Computed values

crystal  symmetry  method  result  measured
GdRu₂Sb  Fm3̄m, No. 225  r2SCAN  ρ_calc 11.21 g/cm³; signed distance to the hull of all other phases (positive above) 287 meV per atom; E_coh 5.18 eV/atom  -
NaInSb₄  C2, No. 5  r2SCAN+rVV10  ρ_calc 5.48 g/cm³; E_coh 2.67 eV/atom  -
Li₅Nb₅Rh₅Tl₂In₃  C2, No. 5  r2SCAN+rVV10  ρ_calc 9.35 g/cm³; signed distance to the hull of all other phases (positive above) 51 meV per atom; E_coh 4.54 eV/atom  -
LaFeGe₂O₇  P2₁/c, No. 14  r2SCAN+U  ρ_calc 5.26 g/cm³; signed distance to the hull of all other phases (positive above) 3 meV per atom  -
Ir₃B  R3̄c, No. 167  r2SCAN  ρ_calc 18.93 g/cm³; signed distance to the hull of all other phases (positive above) 272 meV per atom; E_coh 6.77 eV/atom; DOS at the Fermi level 0.86 per eV per atom  -
PtSnS  Pca21  r2SCAN+rVV10  ρ_calc 9.94 g/cm³; signed distance to the hull of all other phases (positive above) -114 meV per atom; E_coh 4.90 eV/atom  PtSnS (orthorhombic): density = 10.06 g/cm³ (X-ray density)
Si3N4  P63/m  r2SCAN  ρ_calc 3.07 g/cm³; signed distance to the hull of all other phases (positive above) 68 meV per atom; E_coh 5.95 eV/atom  Si3N4 (amorphous): density = 3.1 g/cm³ (298 K); Si3N4 (hexagonal): cohesive energy = 5.93 eV per atom (atomization energy from thermochemical data at 298 K)
Ac₃Os  R3̄c, No. 167  r2SCAN  ρ_calc 8.92 g/cm³; signed distance to the hull of all other phases (positive above) 13 meV per atom; E_coh 4.74 eV/atom; DOS at the Fermi level 0.53 per eV per atom  -
Cr₄Al  R3̄m, No. 166  r2SCAN  ρ_calc 5.91 g/cm³; signed distance to the hull of all other phases (positive above) -21 meV per atom; E_coh 3.62 eV/atom  -
ZnBe₅O₆  P31m, No. 157  r2SCAN  ρ_calc 3.79 g/cm³; E_coh 5.84 eV/atom  -
Ga₃O₄  C2/m, No. 12  r2SCAN  ρ_calc 5.01 g/cm³; signed distance to the hull of all other phases (positive above) 15 meV per atom; E_coh 4.81 eV/atom  -
Zn₄ZrMo₆N₁₂  P312, No. 149  r2SCANh  ρ_calc 7.70 g/cm³  -
NaCaNi₂H₆  Fm3̄m, No. 225  PBEsol  ρ_calc 3.87 g/cm³; signed distance to the hull of all other phases (positive above) -23 meV per atom; DOS at the Fermi level 0.16 per eV per atom  -
Ag₈SF₆  R3̄, No. 148  r2SCAN+rVV10  ρ_calc 7.17 g/cm³; signed distance to the hull of all other phases (positive above) 23 meV per atom; E_coh 3.20 eV/atom  -
NaAl₄W₃Re₄O₂₇  Pc, No. 7  r2SCAN  ρ_calc 6.09 g/cm³; signed distance to the hull of all other phases (positive above) 42 meV per atom  -
Ba₂LaAgHf₄O₁₂  Pm, No. 6  r2SCAN  ρ_calc 8.47 g/cm³; signed distance to the hull of all other phases (positive above) 56 meV per atom; E_coh 6.93 eV/atom  -
Sr₇Mn₄O₁₅  P2₁/c, No. 14  r2SCAN+U  ρ_calc 5.23 g/cm³; signed distance to the hull of all other phases (positive above) -6 meV per atom  -
Sr₄Sb₂Te  I4̄2d, No. 122  r2SCAN+rVV10  ρ_calc 4.87 g/cm³; signed distance to the hull of all other phases (positive above) -33 meV per atom; E_coh 3.78 eV/atom  -
Cu₃Co₂AlO₆  P3̄m1, No. 164  r2SCAN+U  ρ_calc 6.05 g/cm³; signed distance to the hull of all other phases (positive above) 0 meV per atom  -
La₅InS₄  I4/m, No. 87  PBEsol  ρ_calc 5.93 g/cm³; DOS at the Fermi level 0.43 per eV per atom  -
La₄Ti₂W₇O₂₇  Cmmm, No. 65  r2SCAN  ρ_calc 7.46 g/cm³; signed distance to the hull of all other phases (positive above) 45 meV per atom; E_coh 6.76 eV/atom; DOS at the Fermi level 0.25 per eV per atom  -
MgZn₄O₅  Cmc2₁, No. 36  r2SCAN  ρ_calc 5.14 g/cm³; signed distance to the hull of all other phases (positive above) 20 meV per atom; E_coh 4.06 eV/atom  -
Cd₅Zn₂₂O₂₇  Imm2, No. 44  PBE0  ρ_calc 5.92 g/cm³; signed distance to the hull of all other phases (positive above) 29 meV per atom  -
CaIn₂Te₃  P3̄m1, No. 164  r2SCAN+rVV10  ρ_calc 5.89 g/cm³; signed distance to the hull of all other phases (positive above) 68 meV per atom; E_coh 3.37 eV/atom; DOS at the Fermi level 0.42 per eV per atom  -
α-V2O5  Pmmn  r2SCAN+rVV10  ρ_calc 3.50 g/cm³; signed distance to the hull of all other phases (positive above) 13 meV per atom; E_coh 5.94 eV/atom  density = 3.357 g/cm³, cohesive energy = 5.68 eV per atom (atomization enthalpy at 298 K, from measured heats, thermochemical cycle)
6H hexagonal perovskite Ba₃Cr₂MoO₉  -  r2SCAN+U  ρ_calc 6.37 g/cm³; signed distance to the hull of all other phases (positive above) -40 meV per atom  -
bismuth trifluoride (BiF₃)  P6₃/mmc, No. 194  r2SCAN  ρ_calc 8.57 g/cm³; E_coh 3.80 eV/atom  BiF3 (cubic, Fm-3m): density = 8.3 g/cm³ (298 K); BiF3 (phase not stated): cohesive energy = 3.47 eV per atom (heats of formation)
K₃Ba₄Sb₃O  Cmcm, No. 63  r2SCAN  ρ_calc 4.12 g/cm³; E_coh 3.11 eV/atom  -
Y2Ge2O7  P43212  r2SCAN+rVV10  ρ_calc 5.06 g/cm³; signed distance to the hull of all other phases (positive above) 30 meV per atom; E_coh 6.24 eV/atom  -
Sc₃Se₄  Pm3̄m, No. 221  r2SCAN+rVV10  ρ_calc 4.80 g/cm³; signed distance to the hull of all other phases (positive above) 123 meV per atom; E_coh 5.21 eV/atom; DOS at the Fermi level 0.24 per eV per atom  -
GaSiAsSe  P6₃mc, No. 186  r2SCAN+rVV10  ρ_calc 4.40 g/cm³; signed distance to the hull of all other phases (positive above) 33 meV per atom; E_coh 3.78 eV/atom  -
V₂TcFe  Fm3̄m, No. 225  r2SCAN  ρ_calc 8.12 g/cm³; signed distance to the hull of all other phases (positive above) 93 meV per atom; E_coh 5.29 eV/atom; DOS at the Fermi level 0.84 per eV per atom  -